Computed values

LDA gives Kr (Fm-3m) (at p = 1.5 GPa) (remark: doubtful) a hole mass (harmonic mean over directions) of 1.478 m_e.
r²SCAN predicts that Ga2ZnAsPO7 (R3) has a mean electron effective mass of 0.69 electron masses.
LDA predicts that MoCo2CuAl4 (R-3m) has a formation energy of -0.30 eV per atom.
LDA gives InScAu2S4 (P2221) (remark: doubtful: it includes the strain energy of another functional's geometry) a formation energy of -0.71 eV per atom.